Relaxed structures from a DFT study of Sr on Ga's site in Ga3AlAs4 (P-43m)

They can include metastable forms and reference structures, such as a clean host or a free molecule. Learned potentials proposed many of the starting structures, and made any amorphous part.

A periodic cell (Al6As24Ga17Sr, charge -1), relaxed in HSE06 with forces of up to 0.18 eV/Å left:
48
Lattice="-5.6712 -5.6712 5.6712 -5.6712 5.6712 5.6712 -5.6712 0 -11.3425" pbc="T T T"
Ga -8.513 -0.087 -8.45
As -9.882 4.198 -7.129
As -9.931 -1.486 -7.033
As -7.159 1.214 -6.95
Ga -8.517 2.735 -5.652
Ga -8.472 -2.925 -5.639
Al -5.66 -0.081 -5.616
As -9.872 -4.339 -4.274
As -4.218 1.387 -4.27
As -12.725 4.258 -4.258
As -7.077 -1.472 -4.201
As -9.93 1.386 -4.195
Sr -11.662 -2.447 -3.007
Ga -5.658 -2.821 -2.765
Ga -8.429 0.014 -2.779
Ga -2.808 -0.013 -2.84
Ga -11.33 2.835 -2.827
As -4.21 -1.412 -1.384
As -12.697 1.392 -1.415
As -7 1.457 -1.424
As -9.899 4.244 -1.417
As -9.74 -1.294 -1.246
Ga -8.437 -2.842 0.041
Al -16.921 -0.041 -0.013
Al -5.637 0.003 0.01
Ga -8.482 2.822 -0.017
Al -11.255 0.027 0.059
As -12.743 -1.451 1.361
As -4.205 1.383 1.432
As -7.068 4.291 1.352
As -7.063 -1.387 1.452
As -9.911 1.483 1.475
Ga -5.639 2.891 2.732
Ga -11.323 -2.827 2.755
Ga -14.145 -0.038 2.801
Ga -8.484 0.034 2.847
Ga -5.706 -2.797 2.872
As -9.945 -1.435 4.171
As -7.021 1.514 4.161
As -7.05 -4.297 4.263
As -12.743 1.39 4.258
Ga -8.558 -2.884 5.583
Al -11.287 0.012 5.645
Al -5.632 0.09 5.584
Ga -8.459 2.82 5.68
As -7.594 -0.886 6.528
As -9.979 1.499 7.109
Ga -8.57 0.09 8.518

A periodic cell (Al6As24Ga17Sr, net moment 1 μB), relaxed in HSE06:
48
Lattice="-5.6712 -5.6712 5.6712 -5.6712 5.6712 5.6712 -5.6712 0 -11.3425" pbc="T T T"
As -7.219 1.241 -7.025
Ga -8.522 -2.926 -5.704
Al -5.746 -0.069 -5.668
Ga -8.565 2.746 -5.711
As -9.887 -4.408 -4.382
As -9.985 1.387 -4.254
As -4.285 1.367 -4.281
As -7.111 -1.504 -4.235
Ga -2.846 -0.028 -2.856
Ga -8.395 0.102 -2.905
Ga -5.688 -2.819 -2.761
Ga -11.358 2.828 -2.849
Sr -11.075 -2.546 -2.545
As -12.762 1.384 -1.482
As -4.255 -1.412 -1.399
As -7.022 1.485 -1.432
As -9.949 4.248 -1.436
As -9.409 -0.899 -0.891
Al -5.671 0.003 -0.006
Ga -8.523 2.85 -0.031
Ga -8.411 -2.916 0.096
Al -11.406 0.115 0.105
As -12.761 -1.493 1.355
As -4.253 1.392 1.391
As -7.1 4.253 1.378
As -7.05 -1.405 1.468
As -9.928 1.49 1.473
Ga -11.296 -2.807 2.78
Ga -14.194 -0.069 2.752
Ga -2.893 -0.077 2.83
Ga -8.505 0.02 2.842
Ga -5.67 2.83 2.762
Ga -5.688 -2.871 2.874
As -7.118 -4.296 4.241
As -9.941 -1.406 4.213
As -12.793 1.369 4.216
As -7.084 1.465 4.2
As -4.264 4.204 4.191
As -4.294 -1.47 4.271
Ga -8.543 -2.848 5.618
Al -11.36 -0.008 5.646
Al -5.738 0.004 5.613
Al -5.68 5.598 5.611
Ga -8.513 2.816 5.67
As -7.217 -1.34 6.93
As -9.982 1.434 7.067
As -7.102 4.232 7.074
Ga -8.561 -0.013 8.428

A periodic cell (Al6As24Ga17Sr, charge +3), relaxed in HSE06:
48
Lattice="-5.6712 -5.6712 5.6712 -5.6712 5.6712 5.6712 -5.6712 0 -11.3425" pbc="T T T"
As -7.428 0.981 -6.713
Ga -8.541 -2.93 -5.636
Al -5.578 -0.124 -5.601
Ga -8.579 2.826 -5.592
As -12.706 4.252 -4.284
As -10.005 -4.186 -4.18
As -7.08 -1.521 -4.247
As -9.968 1.372 -4.183
As -4.236 1.387 -4.242
Ga -8.391 0.012 -2.887
Ga -2.813 -0.045 -2.849
Ga -11.367 2.857 -2.81
Sr -11.844 -2.488 -2.503
As -9.891 4.24 -1.46
As -4.229 -1.424 -1.423
As -12.754 1.394 -1.449
As -7.029 1.447 -1.408
As -9.556 -1.104 -1.075
Ga -8.437 -2.937 0.035
Al -16.929 0.026 0.021
Al -5.648 -0.022 -0.026
Ga -8.483 2.847 -0.043
Al -11.366 0.079 0.071
As -12.749 -1.441 1.412
As -7.066 -1.378 1.427
As -4.245 1.398 1.402
As -9.883 1.469 1.419
As -7.07 4.245 1.399
Ga -5.73 -2.867 2.814
Ga -11.315 -2.849 2.796
Ga -2.874 -0.109 2.764
Ga -14.221 0.035 2.762
Ga -8.497 0.021 2.813
Ga -5.65 2.843 2.781
Ga -11.323 2.809 2.9
As -7.058 -4.319 4.232
As -4.262 -1.518 4.234
As -9.937 -1.39 4.194
As -12.754 1.367 4.23
As -7.095 1.463 4.213
As -4.235 4.219 4.228
Al -5.576 0.054 5.548
Ga -8.545 -2.937 5.553
Al -11.337 -0.014 5.652
Ga -8.474 2.857 5.673
As -7.454 -1.043 6.613
As -9.966 1.476 7.034
Ga -8.602 0.088 8.482

A periodic cell (Al6As24Ga17Sr, charge +2, net moment 3 μB), relaxed in HSE06:
48
Lattice="-5.6712 -5.6712 5.6712 -5.6712 5.6712 5.6712 -5.6712 0 -11.3425" pbc="T T T"
As -7.441 0.947 -6.736
Al -11.283 -5.643 -5.639
Ga -8.559 -2.926 -5.608
Al -5.567 -0.13 -5.61
Ga -8.624 2.803 -5.587
As -7.069 -1.504 -4.25
As -10.04 -4.182 -4.152
As -9.989 1.372 -4.177
Ga -2.815 -0.031 -2.861
Ga -8.37 0.051 -2.898
Ga -11.38 2.842 -2.796
Sr -11.827 -2.442 -2.379
As -9.881 4.227 -1.459
As -4.226 -1.409 -1.418
As -12.774 1.398 -1.414
As -7.013 1.457 -1.439
As -9.534 -1.105 -1.098
Ga -8.387 -2.931 0.043
Al -5.646 -0.003 -0.024
Ga -8.472 2.832 -0.037
Al -11.347 0.09 0.081
As -9.904 -4.268 1.406
As -12.764 -1.442 1.366
As -7.044 -1.406 1.42
As -4.253 1.414 1.408
As -9.883 1.469 1.438
As -7.074 4.261 1.371
Ga -2.903 -0.135 2.735
Ga -5.703 -2.861 2.835
Ga -11.322 -2.82 2.771
Ga -14.222 0.025 2.756
Ga -8.479 0.003 2.806
Ga -5.67 2.864 2.78
Ga -11.314 2.826 2.893
As -7.061 -4.31 4.233
As -9.932 -1.405 4.174
As -12.742 1.36 4.207
As -7.074 1.453 4.193
As -4.248 4.231 4.236
As -4.257 -1.506 4.255
Ga -8.577 -2.926 5.535
Al -5.599 0.061 5.549
Al -11.327 -0.022 5.633
Ga -8.481 2.835 5.644
As -7.414 -1.101 6.668
As -9.963 1.457 7.034
As -7.048 4.227 7.05
Ga -8.598 0.08 8.499

A periodic cell (Al6As24Ga17Sr, charge +1), relaxed in HSE06:
48
Lattice="-5.6712 -5.6712 5.6712 -5.6712 5.6712 5.6712 -5.6712 0 -11.3425" pbc="T T T"
Ga -8.458 -0.035 -8.46
As -9.88 -1.489 -7.072
As -7.046 1.383 -7.115
As -9.928 4.177 -7.073
Al -5.716 -0.041 -5.692
Ga -8.505 2.678 -5.697
Ga -8.509 -2.987 -5.646
Al -11.296 5.64 -5.644
As -7.081 -1.499 -4.263
As -9.974 -4.267 -4.219
As -9.952 1.332 -4.207
As -4.274 1.342 -4.239
As -12.741 4.23 -4.246
Ga -5.678 -2.829 -2.772
Sr -11.351 -2.017 -2.809
Ga -2.832 -0.053 -2.837
Ga -8.38 0.006 -2.835
Ga -11.342 2.805 -2.834
As -12.728 1.329 -1.46
As -4.245 -1.428 -1.391
As -7.027 1.449 -1.403
As -9.938 4.232 -1.427
As -9.471 -1.108 -0.922
Al -5.659 -0.018 0.015
Ga -8.513 2.835 -0.033
Ga -8.399 -2.988 0.124
Al -11.366 0.036 0.13
As -12.808 -1.485 1.393
As -4.243 1.363 1.438
As -7.089 4.24 1.392
As -7.042 -1.405 1.483
As -9.91 1.473 1.458
Ga -11.335 -2.836 2.775
Ga -14.23 -0.027 2.782
Ga -8.5 0.015 2.833
Ga -5.654 2.842 2.775
Ga -5.679 -2.843 2.886
As -7.066 -4.326 4.239
As -9.969 -1.407 4.171
As -12.763 1.359 4.23
As -7.093 1.463 4.221
Ga -8.613 -2.975 5.536
Al -5.636 0.025 5.553
Al -11.346 -0.026 5.651
Ga -8.492 2.834 5.7
As -7.523 -1.118 6.609
As -9.984 1.449 7.067
Ga -8.629 0.01 8.5

A periodic cell (Al6As24Ga17Sr, charge +1, net moment 2 μB), relaxed in DD-RSH-CAM with forces of up to 0.13 eV/Å left:
48
Lattice="-5.6712 -5.6712 5.6712 -5.6712 5.6712 5.6712 -5.6712 0 -11.3425" pbc="T T T"
Ga -8.485 -0.05 -8.466
As -9.898 -1.496 -7.061
As -7.071 1.342 -7.088
As -9.93 4.179 -7.079
Al -5.704 -0.049 -5.68
Ga -8.51 2.7 -5.697
Al -11.305 5.632 -5.655
Ga -8.504 -2.967 -5.644
As -7.074 -1.499 -4.259
As -4.274 1.343 -4.25
As -12.747 4.239 -4.251
As -9.953 -4.302 -4.243
As -9.961 1.359 -4.213
Ga -8.378 0.035 -2.873
Ga -5.669 -2.82 -2.767
Sr -11.356 -2.184 -2.812
Ga -2.832 -0.048 -2.838
Ga -11.342 2.832 -2.833
As -12.72 1.355 -1.454
As -4.24 -1.421 -1.378
As -7.023 1.45 -1.41
As -9.93 4.24 -1.422
As -9.469 -1.048 -0.939
Al -5.667 -0.02 0.011
Ga -8.515 2.825 -0.024
Ga -8.412 -2.986 0.093
Al -11.381 0.054 0.126
As -12.787 -1.49 1.385
As -4.258 1.353 1.445
As -7.094 4.246 1.378
As -7.065 -1.423 1.451
As -9.922 1.464 1.468
Ga -11.321 -2.836 2.782
Ga -14.204 -0.038 2.789
Ga -8.502 -0.001 2.834
Ga -5.663 2.853 2.771
Ga -5.69 -2.84 2.883
As -7.063 -4.328 4.248
As -9.943 -1.423 4.216
As -12.749 1.351 4.226
As -7.082 1.459 4.204
Al -5.621 0.049 5.549
Ga -8.598 -2.986 5.572
Al -11.342 -0.022 5.66
Ga -8.49 2.825 5.69
As -7.532 -1.054 6.611
As -9.985 1.451 7.075
Ga -8.632 0.04 8.537

A periodic cell (Al6As24Ga17Sr, charge +1), relaxed in DD-RSH-CAM with forces of up to 0.13 eV/Å left:
48
Lattice="-5.6712 -5.6712 5.6712 -5.6712 5.6712 5.6712 -5.6712 0 -11.3425" pbc="T T T"
Ga -8.48 -0.053 -8.469
As -9.895 -1.485 -7.058
As -7.073 1.345 -7.09
As -9.927 4.184 -7.077
Al -5.707 -0.051 -5.683
Ga -8.508 2.7 -5.694
Al -11.302 5.63 -5.653
Ga -8.504 -2.967 -5.647
As -7.08 -1.493 -4.26
As -12.745 4.228 -4.256
As -9.948 -4.304 -4.242
As -4.279 1.343 -4.247
As -9.957 1.352 -4.22
Ga -8.382 0.033 -2.868
Ga -5.674 -2.823 -2.773
Sr -11.358 -2.114 -2.812
Ga -2.833 -0.048 -2.837
Ga -11.341 2.822 -2.833
As -4.246 -1.424 -1.386
As -12.724 1.349 -1.449
As -7.018 1.444 -1.406
As -9.932 4.23 -1.416
As -9.463 -1.063 -0.933
Al -5.661 -0.021 0.013
Ga -8.508 2.823 -0.023
Ga -8.402 -2.988 0.11
Al -11.374 0.052 0.123
As -12.789 -1.48 1.381
As -4.254 1.357 1.444
As -7.09 4.244 1.387
As -7.052 -1.418 1.463
As -9.917 1.464 1.466
Ga -11.329 -2.833 2.779
Ga -14.207 -0.043 2.793
Ga -8.502 -0.001 2.833
Ga -5.66 2.85 2.776
Ga -5.683 -2.837 2.887
As -7.059 -4.329 4.245
As -9.957 -1.417 4.2
As -12.752 1.355 4.227
As -7.087 1.458 4.209
Ga -8.608 -2.985 5.554
Al -5.628 0.045 5.553
Al -11.347 -0.026 5.657
Ga -8.497 2.824 5.69
As -7.539 -1.067 6.606
As -9.991 1.446 7.072
Ga -8.629 0.037 8.533

A periodic cell (Al6As24Ga17Sr, net moment 1 μB), relaxed in DD-RSH-CAM:
48
Lattice="-5.6712 -5.6712 5.6712 -5.6712 5.6712 5.6712 -5.6712 0 -11.3425" pbc="T T T"
Ga -8.487 -0.052 -8.466
As -7.07 1.338 -7.091
As -9.896 -1.479 -7.045
Al -5.713 -0.055 -5.677
Ga -8.517 2.692 -5.702
Al -11.301 5.626 -5.663
Ga -8.504 -2.975 -5.644
As -4.276 1.345 -4.252
As -12.747 4.231 -4.255
As -9.956 -4.312 -4.242
As -7.087 -1.49 -4.248
As -9.96 1.345 -4.224
Ga -5.674 -2.814 -2.763
Sr -11.339 -2.151 -2.795
Ga -8.395 0.029 -2.839
Ga -2.832 -0.043 -2.837
Ga -11.343 2.813 -2.834
As -4.243 -1.416 -1.373
As -12.728 1.343 -1.45
As -7.013 1.454 -1.416
As -9.934 4.232 -1.419
As -9.484 -1.08 -0.944
Al -5.672 -0.016 0.02
Ga -8.513 2.817 -0.024
Ga -8.404 -2.963 0.111
Al -11.353 0.047 0.116
As -12.795 -1.48 1.367
As -4.25 1.363 1.434
As -7.092 4.255 1.371
As -7.049 -1.422 1.479
As -9.93 1.474 1.476
Ga -11.332 -2.821 2.768
Ga -14.204 -0.043 2.786
Ga -8.501 0.008 2.837
Ga -5.661 2.86 2.763
Ga -5.677 -2.829 2.896
As -7.066 -4.323 4.25
As -9.961 -1.422 4.185
As -12.757 1.36 4.232
As -7.072 1.472 4.194
As -4.251 4.19 4.249
Ga -8.604 -2.951 5.557
Al -11.336 -0.019 5.648
Al -5.665 0.036 5.564
Ga -8.492 2.814 5.688
As -7.486 -1.119 6.648
As -9.993 1.452 7.081
Ga -8.61 0.022 8.493

A periodic cell (Al6As24Ga17Sr, charge -1), relaxed in DD-RSH-CAM:
48
Lattice="-5.6712 -5.6712 5.6712 -5.6712 5.6712 5.6712 -5.6712 0 -11.3425" pbc="T T T"
Ga -8.505 -0.081 -8.448
As -9.881 4.201 -7.125
As -9.929 -1.483 -7.032
As -7.136 1.232 -6.966
Ga -8.511 2.735 -5.661
Ga -8.472 -2.922 -5.633
Al -5.658 -0.077 -5.622
As -9.871 -4.355 -4.276
As -4.228 1.382 -4.265
As -12.726 4.256 -4.26
As -7.073 -1.462 -4.204
As -9.931 1.385 -4.201
Sr -11.667 -2.445 -3.018
Ga -5.658 -2.821 -2.77
Ga -8.435 0.014 -2.779
Ga -2.81 -0.017 -2.837
Ga -11.332 2.834 -2.826
As -4.218 -1.411 -1.381
As -12.699 1.391 -1.408
As -6.998 1.45 -1.421
As -9.9 4.241 -1.414
As -9.746 -1.299 -1.239
Ga -8.44 -2.851 0.045
Al -16.926 -0.049 -0.014
Al -5.634 0.006 0.014
Ga -8.479 2.819 -0.016
Al -11.259 0.028 0.058
As -7.066 4.296 1.349
As -12.746 -1.445 1.354
As -7.066 -1.38 1.443
As -4.205 1.384 1.436
As -9.91 1.477 1.471
Ga -5.639 2.895 2.732
Ga -11.33 -2.825 2.755
Ga -14.139 -0.042 2.811
Ga -5.711 -2.791 2.871
Ga -8.483 0.034 2.852
As -9.948 -1.435 4.175
As -7.016 1.513 4.164
As -7.045 -4.303 4.263
As -12.734 1.389 4.262
Ga -8.555 -2.889 5.582
Al -11.284 0.011 5.647
Al -5.632 0.088 5.584
Ga -8.461 2.817 5.678
As -7.599 -0.881 6.526
As -9.985 1.501 7.108
Ga -8.572 0.093 8.522

A periodic cell (Al6As24Ga17Sr, net moment 1 μB), relaxed in DD-RSH-CAM with forces of up to 0.11 eV/Å left:
48
Lattice="-5.6712 -5.6712 5.6712 -5.6712 5.6712 5.6712 -5.6712 0 -11.3425" pbc="T T T"
As -7.202 1.25 -7.034
Ga -8.527 -2.926 -5.701
Al -5.746 -0.069 -5.67
Ga -8.563 2.745 -5.715
As -9.906 -4.4 -4.374
As -9.988 1.384 -4.258
As -4.291 1.362 -4.284
As -7.109 -1.505 -4.239
Ga -2.848 -0.029 -2.858
Ga -8.398 0.098 -2.908
Ga -5.688 -2.819 -2.759
Ga -11.358 2.829 -2.848
Sr -11.063 -2.538 -2.535
As -12.762 1.382 -1.479
As -4.256 -1.409 -1.394
As -7.02 1.482 -1.431
As -9.952 4.252 -1.434
As -9.411 -0.894 -0.887
Al -5.674 0.003 -0.006
Ga -8.525 2.847 -0.033
Ga -8.416 -2.92 0.091
Al -11.409 0.113 0.102
As -12.762 -1.492 1.351
As -4.254 1.389 1.389
As -7.099 4.255 1.373
As -7.051 -1.404 1.462
As -9.933 1.488 1.469
Ga -14.199 -0.067 2.75
Ga -11.296 -2.805 2.78
Ga -2.889 -0.075 2.83
Ga -8.506 0.02 2.84
Ga -5.669 2.832 2.76
Ga -5.689 -2.87 2.874
As -7.116 -4.299 4.243
As -9.94 -1.404 4.218
As -12.793 1.364 4.215
As -7.08 1.463 4.202
As -4.265 4.207 4.194
As -4.296 -1.466 4.274
Ga -8.539 -2.85 5.622
Al -11.36 -0.007 5.645
Al -5.737 0.003 5.615
Al -5.682 5.6 5.611
Ga -8.512 2.814 5.671
As -7.2 -1.349 6.939
As -9.984 1.431 7.066
As -7.1 4.235 7.071
Ga -8.557 -0.016 8.428

A periodic cell (Al6As24Ga17Sr, charge +3), relaxed in DD-RSH-CAM with forces of up to 0.14 eV/Å left:
48
Lattice="-5.6712 -5.6712 5.6712 -5.6712 5.6712 5.6712 -5.6712 0 -11.3425" pbc="T T T"
As -7.419 0.98 -6.713
Ga -8.547 -2.935 -5.631
Al -5.572 -0.126 -5.603
Ga -8.579 2.826 -5.59
As -7.076 -1.522 -4.255
As -12.697 4.255 -4.291
As -10.031 -4.168 -4.165
As -9.973 1.369 -4.183
As -4.24 1.385 -4.242
Ga -8.391 0.009 -2.892
Ga -2.812 -0.045 -2.848
Ga -11.368 2.858 -2.808
Sr -11.851 -2.481 -2.494
As -9.89 4.244 -1.462
As -4.232 -1.421 -1.419
As -12.755 1.39 -1.444
As -7.028 1.443 -1.406
As -9.565 -1.108 -1.079
Ga -8.44 -2.944 0.03
Al -16.921 0.03 0.024
Al -5.648 -0.021 -0.025
Ga -8.484 2.847 -0.045
Al -11.367 0.077 0.069
As -12.746 -1.436 1.41
As -7.069 -1.375 1.42
As -4.248 1.396 1.402
As -9.888 1.468 1.415
As -7.069 4.248 1.395
Ga -5.732 -2.865 2.812
Ga -11.315 -2.847 2.798
Ga -2.87 -0.109 2.759
Ga -14.228 0.042 2.754
Ga -8.498 0.022 2.813
Ga -5.65 2.845 2.783
Ga -11.323 2.81 2.901
As -7.05 -4.325 4.236
As -4.26 -1.517 4.235
As -9.934 -1.388 4.202
As -12.752 1.36 4.229
As -7.09 1.459 4.216
As -4.235 4.222 4.231
Al -5.57 0.053 5.547
Ga -8.54 -2.944 5.555
Al -11.337 -0.015 5.652
Ga -8.472 2.857 5.673
As -7.443 -1.046 6.614
As -9.969 1.475 7.029
Ga -8.601 0.086 8.481

A periodic cell (Al6As24Ga17Sr, charge +2, net moment 3 μB), relaxed in DD-RSH-CAM:
48
Lattice="-5.6712 -5.6712 5.6712 -5.6712 5.6712 5.6712 -5.6712 0 -11.3425" pbc="T T T"
As -9.925 -1.503 -7.086
As -7.431 0.949 -6.738
Al -11.278 -5.639 -5.635
Ga -8.565 -2.929 -5.601
Al -5.562 -0.128 -5.615
Ga -8.624 2.8 -5.587
As -7.065 -1.503 -4.258
As -4.238 1.402 -4.266
As -12.712 4.229 -4.298
As -9.995 1.369 -4.176
As -10.064 -4.167 -4.138
Ga -8.373 0.045 -2.902
Ga -2.815 -0.03 -2.861
Ga -11.383 2.842 -2.793
Sr -11.832 -2.439 -2.372
As -9.88 4.23 -1.461
As -4.227 -1.405 -1.414
As -12.776 1.395 -1.407
As -7.012 1.452 -1.439
As -9.545 -1.11 -1.103
Ga -8.392 -2.936 0.036
Al -5.647 -0.001 -0.024
Ga -8.472 2.83 -0.04
Al -11.346 0.088 0.078
As -12.764 -1.437 1.36
As -7.046 -1.404 1.412
As -4.257 1.413 1.408
As -9.886 1.468 1.436
As -7.073 4.263 1.368
Ga -2.896 -0.132 2.731
Ga -14.228 0.03 2.749
Ga -5.703 -2.858 2.833
Ga -11.323 -2.817 2.772
Ga -8.479 0.002 2.806
Ga -5.67 2.868 2.781
Ga -11.314 2.828 2.894
As -7.054 -4.315 4.237
As -9.931 -1.404 4.181
As -12.74 1.353 4.205
As -7.069 1.448 4.196
As -4.248 4.234 4.24
Ga -8.57 -2.93 5.54
Al -11.327 -0.022 5.633
Al -5.595 0.059 5.551
Ga -8.479 2.834 5.644
As -7.4 -1.107 6.673
As -9.966 1.456 7.03
Ga -8.596 0.078 8.498

A periodic cell (Al6As24Ga17Sr, charge +1), relaxed in DD-RSH-CAM:
48
Lattice="-5.6712 -5.6712 5.6712 -5.6712 5.6712 5.6712 -5.6712 0 -11.3425" pbc="T T T"
Ga -8.45 -0.031 -8.458
As -9.874 -1.485 -7.069
As -7.023 1.397 -7.129
As -9.929 4.179 -7.063
Al -5.718 -0.038 -5.697
Ga -8.501 2.671 -5.7
Ga -8.513 -2.995 -5.644
Al -11.294 5.643 -5.639
As -7.081 -1.499 -4.272
As -9.997 -4.253 -4.206
As -9.954 1.324 -4.209
As -4.282 1.336 -4.24
As -12.737 4.233 -4.249
Ga -5.679 -2.827 -2.773
Sr -11.35 -1.984 -2.81
Ga -2.831 -0.055 -2.837
Ga -8.378 0.003 -2.835
Ga -11.342 2.805 -2.833
As -12.726 1.321 -1.458
As -4.247 -1.426 -1.386
As -7.022 1.445 -1.399
As -9.942 4.235 -1.424
As -9.471 -1.107 -0.915
Al -5.659 -0.019 0.016
Ga -8.514 2.833 -0.035
Ga -8.398 -2.998 0.126
Al -11.369 0.033 0.131
As -12.814 -1.481 1.39
As -4.246 1.358 1.441
As -7.087 4.241 1.387
As -7.042 -1.403 1.479
As -9.915 1.47 1.456
Ga -11.338 -2.833 2.774
Ga -14.238 -0.022 2.78
Ga -8.5 0.015 2.833
Ga -5.653 2.844 2.777
Ga -5.677 -2.84 2.887
As -7.059 -4.332 4.241
As -9.969 -1.405 4.175
As -12.76 1.353 4.228
As -7.088 1.459 4.225
Ga -8.614 -2.984 5.534
Al -11.346 -0.027 5.65
Al -5.633 0.021 5.554
Ga -8.491 2.832 5.7
As -7.523 -1.118 6.602
As -9.988 1.446 7.063
Ga -8.632 0.008 8.501

A periodic cell (Al6As24Ga17Sr, charge -1), relaxed in HSE06:
48
Lattice="-5.6712 -5.6712 5.6712 -5.6712 5.6712 5.6712 -5.6712 0 -11.3425" pbc="T T T"
As -9.945 -1.452 -7.033
As -7.181 1.285 -7.036
Ga -8.499 -2.925 -5.682
Ga -8.554 2.753 -5.701
Al -5.753 -0.057 -5.65
As -9.864 -4.43 -4.378
As -9.984 1.399 -4.253
As -4.289 1.373 -4.263
As -7.125 -1.473 -4.206
Ga -2.861 -0.016 -2.835
Ga -8.438 0.094 -2.85
Ga -11.356 2.835 -2.842
Ga -5.693 -2.785 -2.739
Sr -11.064 -2.477 -2.634
As -12.757 1.391 -1.47
As -7.131 -4.276 -1.434
As -4.274 -1.381 -1.357
As -7.026 1.507 -1.443
As -9.952 4.253 -1.417
As -9.422 -0.896 -0.877
Al -5.728 0.013 0.022
Ga -8.545 2.822 -0.011
Ga -8.455 -2.88 0.09
Al -11.376 0.084 0.085
As -12.762 -1.48 1.364
As -1.444 -1.433 1.416
As -4.276 1.395 1.41
As -7.123 4.261 1.387
As -7.066 -1.434 1.501
As -9.985 1.506 1.5
Ga -11.303 -2.79 2.794
Ga -14.176 -0.072 2.778
Ga -8.527 0.033 2.825
Ga -5.683 2.852 2.771
Ga -5.687 -2.829 2.912
Ga -2.886 -0.052 2.856
As -9.949 -1.382 4.223
As -7.103 1.482 4.196
As -4.269 4.213 4.202
As -7.117 -4.286 4.262
Ga -8.576 -2.847 5.621
Al -5.75 0.034 5.612
Al -5.681 5.601 5.628
Al -11.378 0.009 5.66
Ga -8.533 2.823 5.683
As -7.274 -1.291 6.899
As -10.005 1.453 7.095
Ga -8.576 0.014 8.447

A periodic cell (Al6As24Ga17Sr, charge -1), relaxed in DD-RSH-CAM:
48
Lattice="-5.6712 -5.6712 5.6712 -5.6712 5.6712 5.6712 -5.6712 0 -11.3425" pbc="T T T"
As -7.142 1.316 -7.067
As -9.939 -1.445 -7.025
Ga -8.503 -2.936 -5.683
Al -5.76 -0.049 -5.656
Ga -8.542 2.749 -5.71
As -9.877 -4.439 -4.377
As -9.986 1.391 -4.263
As -4.297 1.368 -4.263
As -7.133 -1.471 -4.217
Ga -8.442 0.093 -2.851
Ga -2.861 -0.017 -2.835
Ga -11.353 2.834 -2.846
Ga -5.703 -2.776 -2.732
Sr -11.017 -2.445 -2.654
As -12.753 1.385 -1.47
As -7.029 1.501 -1.437
As -9.959 4.256 -1.411
As -4.277 -1.375 -1.349
As -9.415 -0.88 -0.854
Al -5.731 0.011 0.026
Ga -8.553 2.817 -0.008
Ga -8.459 -2.889 0.088
Al -11.383 0.088 0.089
As -12.757 -1.483 1.361
As -1.442 -1.431 1.414
As -4.279 1.389 1.409
As -7.125 4.26 1.382
As -7.066 -1.435 1.497
As -9.997 1.513 1.507
Ga -11.302 -2.791 2.799
Ga -14.18 -0.081 2.776
Ga -8.531 0.034 2.819
Ga -5.685 2.85 2.769
Ga -5.684 -2.825 2.916
Ga -2.875 -0.042 2.86
As -9.947 -1.38 4.229
As -12.808 1.384 4.235
As -7.103 1.477 4.2
As -4.27 4.21 4.205
As -7.114 -4.29 4.265
Ga -8.574 -2.851 5.626
Al -5.756 0.028 5.614
Al -5.686 5.594 5.624
Al -11.381 0.006 5.658
Ga -8.535 2.819 5.686
As -7.268 -1.3 6.911
As -10.015 1.45 7.092
Ga -8.579 0.014 8.449
